Computed values

formula; case; theory; remark; tin character of the conduction band edge [%]; spin splitting at the bottom of the conduction band (E_minority − E_majority) [eV]
InAlP2 in the P-4m2 structure with 12.5% Sn occupancy of the In sublattice (1.4×10²¹ cm⁻³); ordered alloy, neutral dopants in a periodic supercell, undoped r2SCAN lattice parameters, without SOC; TASK on r²SCAN geometries; "not checked against measurements; its carriers are neither clearly free nor bound"; 11; 0.050